- beta-Si<sub>3</sub>N<sub>4</sub>, interstitial Ti (Ti<sub>i</sub>), charge 0, spin 1, about Ci symmetry, nucleus: Ti with 6 N at 2.44 to 2.46 Å and 6 Si at 2.71 to 2.81 Å, part of the defect and with the most spin: HSE06 hybrid DFT (remark: this charge is never the stable one) Voronoi atomic spin population ρ 1.621 electrons, spin-up minus spin-down s occupation in the atom's PAW sphere 0.029 electrons, p contribution to the site's PAW-sphere spin magnetisation 0.006 electrons, d contribution to the site's PAW-sphere spin magnetisation 1.308 electrons
- diamond cubic Si in No. 227, substitutional Cl (Cl<sub>Si</sub>), charge +2, spin 1/2, about C2v symmetry, nucleus: Si with 3 Si at 2.31 to 2.32 Å, with the most spin, mean of 2 alike: HSE06 hybrid DFT Voronoi atomic spin population ρ 0.240 electrons, spin-up minus spin-down s occupation in the atom's PAW sphere 0.007 electrons, p contribution to the site's PAW-sphere spin magnetisation 0.085 electrons
- baddeleyite (ZrO<sub>2</sub>), H–H complex (H<sub>i</sub>–H<sub>i</sub>), charge +1, spin 1/2, about C1 symmetry, nucleus: Zr with 7 O at 2.05 to 2.29 Å, 3.32 Å from the atom with the most spin: r²SCAN on HSE06 geometries (remark: this charge is never the stable one) Voronoi atomic spin population ρ 0.048 electrons
- 4H-SiC, C self-interstitial (C<sub>i</sub>), 4H polytype, charge 0, spin 1, about Cs symmetry, nucleus: Si with 4 C at 1.78 to 1.88 Å, 2.56 Å from the atom with the most spin: HSE06 hybrid DFT Voronoi atomic spin population ρ 0.077 electrons, spin-up minus spin-down s occupation in the atom's PAW sphere 0.010 electrons, p contribution to the site's PAW-sphere spin magnetisation 0.016 electrons, d contribution to the site's PAW-sphere spin magnetisation 0.025 electrons
- hexagonal La<sub>2</sub>O<sub>3</sub> in No. 164, O self-interstitial (O<sub>i</sub>), charge -1, spin 1/2, about C2h symmetry, nucleus: La with 7 O at 2.35 to 2.72 Å, 4.82 Å from the atom with the most spin, mean of 2 alike: r²SCAN on HSE06 geometries (remark: this charge is never the stable one) Voronoi atomic spin population ρ 0.008 electrons
- monoclinic HfO2 in P21/c, interstitial C, charge +1, spin 1/2, about C1 symmetry, nucleus: Hf with 7 O at 2.07 to 2.22 Å and 1 C at 2.39 Å, 2.39 Å from the atom with the most spin: DD-PBE0 on HSE06 geometries Voronoi atomic spin population ρ 0.077 electrons
- Si<sub>2</sub>N<sub>2</sub>O in No. 36, vacancy–C complex (V<sub>N</sub>–C<sub>N</sub>), charge +3, spin 1/2, about C1 symmetry, nucleus: Si with 1 O at 1.61 Å and 3 N at 1.71 to 1.74 Å, 4.43 Å from the atom with the most spin: PBEsol on HSE06 geometries Voronoi atomic spin population ρ 0.003 electrons
- α-quartz SiO<sub>2</sub>, silicon–oxygen divacancy (V<sub>Si</sub>–V<sub>O</sub>), charge -1, spin 1/2, about C1 symmetry, nucleus: Si with 4 O at 1.60 to 1.65 Å, 3.74 Å from the atom with the most spin: DD-PBE0 on HSE06 geometries Voronoi atomic spin population ρ 0.005 electrons